{"formula": "Ge jump along the O-Si⁴⁺-O unit at site 12, with Si-O-Si bond angles of 132° and 135°, in model B of the SiO2/Si(110) interface", "xc": "HSE06 hybrid DFT", "E_f (relative to the atom in c-Si) [eV]": 3.90}
{"formula": "Bi migration along the Si⁰–Si²⁺–O path at the Si(001)/SiO2 interface (model B, entry 64, Si–Si bond length 2.35 Å, Si–O–Si bond angle 160°)", "xc": "HSE06 (CP2K, on relaxed structures)", "E_f (relative to the atom in c-Si) [eV]": 3.71}